{"compound": "clean InP(110) surface", "system": "neutral Ga atom on In's site, cell cross-section 1.47 nm² parallel to the surface", "method": "r2SCAN+rVV10", "Bader atomic charge of Ga in layer 1 [e]": 0.82, "Bader charge of the Ga atom in the second atomic layer [e]": 0.90, "q_Bader(Ga), third atomic layer [e]": 0.92, "atoms-in-molecules charge of Ga, fourth atomic layer [e]": 0.93, "Bader charge of Ga in the sixth atomic layer [e]": 0.93}